First-principles data

r2SCAN+U predicts that scandium chromite (ScCrO₃) (R3c, #161) has a ρ of 4.56 g/cm^3 and an energy above the lowest-energy combination of other phases of 39 meV/atom.

r²SCAN gives Mg₃HfIr₄ (P4/mmm, #123) a ρ of 13.80 g/cm^3, an energy above the lowest-energy combination of other phases of 9 meV/atom, an atomization energy per atom of 5.65 eV per atom and a Fermi-level density of states of 0.32 per eV per atom.

r²SCAN gives C15 MgZn₂ (Fd3̄m, #227) a ρ of 5.34 g/cm^3, an energy above the lowest-energy combination of other phases of 10 meV/atom, an atomization energy per atom of 1.71 eV per atom and a Fermi-level density of states of 0.18 per eV per atom. In experiments on MgZn2 (η', distorted Ni2In (B8_2) type, P21/m), the density is 4.34 g/cm³ (density from lattice constants, precipitate in Al-Zn-Mg alloy, electron diffraction).

r²SCAN gives Mg₃Zr₅ (Pmm2, #25) a ρ of 4.79 g/cm^3, an energy above the lowest-energy combination of other phases of 53 meV/atom, an atomization energy per atom of 4.16 eV per atom and a Fermi-level density of states of 0.77 per eV per atom.

r²SCAN gives Ho₅BeS₄ (I4/m, #87) a ρ of 7.64 g/cm^3 and a Fermi-level density of states of 0.29 per eV per atom.

r²SCAN gives Y₂InSn₃ (Cmmm, #65) a ρ of 6.94 g/cm^3, an energy above the lowest-energy combination of other phases of 19 meV/atom, an atomization energy per atom of 4.02 eV per atom and a Fermi-level density of states of 0.42 per eV per atom.

r²SCAN gives Hg₂BeTe₃ (Cmc2₁, #36) a ρ of 7.22 g/cm^3, an energy above the lowest-energy combination of other phases of 18 meV/atom and an atomization energy per atom of 2.19 eV per atom.

r2SCAN+rVV10 gives K₂Zn₅As₄ (Cmcm, #63) a ρ of 5.04 g/cm^3, an energy above the lowest-energy combination of other phases of -3 meV/atom and an atomization energy per atom of 2.49 eV per atom.

r²SCAN gives Sr4NiZn3 (Pmm2) a ρ of 4.20 g/cm^3, an energy above the lowest-energy combination of other phases of 32 meV/atom, an atomization energy per atom of 2.17 eV per atom and a Fermi-level density of states of 0.66 per eV per atom.

r2SCAN+rVV10 predicts that CsSmGeSe4 (P212121) has a ρ of 5.15 g/cm^3 and an energy above the lowest-energy combination of other phases of -31 meV/atom. In experiments on CsSmGeSe4 (P212121), the density is 5.134 g/cm³ (orthorhombic, X-ray density).

r²SCAN predicts that PuNi3-type ThFe₃ has a ρ of 10.13 g/cm^3, an energy above the lowest-energy combination of other phases of 57 meV/atom, an atomization energy per atom of 4.92 eV per atom and a Fermi-level density of states of 0.90 per eV per atom.

r2SCAN+rVV10 gives Au₂SiTe₂Se (Imm2, #44) a ρ of 7.68 g/cm^3, an energy above the lowest-energy combination of other phases of 203 meV/atom, an atomization energy per atom of 3.34 eV per atom and a Fermi-level density of states of 0.20 per eV per atom.

r²SCAN predicts that K₂Pb₂Ge₂O₇ (P3̄, #147) has a ρ of 5.43 g/cm^3, an energy above the lowest-energy combination of other phases of -42 meV/atom and an atomization energy per atom of 4.45 eV per atom.

r²SCAN gives zinc-blende BeSe (F-43m) a ρ of 4.23 g/cm^3, an energy above the lowest-energy combination of other phases of -939 meV/atom and an atomization energy per atom of 4.11 eV per atom. In the lab, it shows a density of 4.315 g/cm³ (sphalerite) and a cohesive energy of 725 kJ/mol, or 3.76 eV per atom (heats of formation).

r²SCAN predicts that BaSr2O3 (Immm) has a ρ of 5.38 g/cm^3, an energy above the lowest-energy combination of other phases of 25 meV/atom and an atomization energy per atom of 5.24 eV per atom.

GGA-PBEsol gives Sc₂Ti₂O₇ (C2/m, #12) a ρ of 3.47 g/cm^3 and an energy above the lowest-energy combination of other phases of 16 meV/atom.